HSE06 predicts that a Hf-site vacancy (V_Hf) in ordered Hf0.5Zr0.5O2 in Pc, no. 7 (polar orthorhombic phase, Hf and Zr in alternate (001) planes, charge -1, spin 1/2, about C1 symmetry, nucleus: Zr with 7 O at 2.07 to 2.42 Å, 3.26 Å from the atom with the most spin) (remark: the state is in doubt) has a quadrupole interaction constant eQV_zz/h for zirconium-91 of -56.2 MHz, a nuclear quadrupole coupling asymmetry η of 0.41, a N↑ − N↓ in the atom's Voronoi cell of -0.003 electrons, a PAW-sphere s spin population of the atom of -0.001 electrons and a d contribution to the site's PAW-sphere spin magnetisation of -0.002 electrons.
PBEsol on HSE06 geometries gives substitutional La on the Zr site (La_Zr) in monoclinic ZrO2 (charge +1, spin 1, about C1 symmetry, nucleus: Zr with 7 O at 2.03 to 2.33 Å, 3.96 Å from the atom with the most spin) (remark: a lower, rearranged state exists) a quadrupole interaction constant eQV_zz/h for zirconium-91 of 24.6 MHz and a N↑ − N↓ in the atom's Voronoi cell of 0.007 electrons.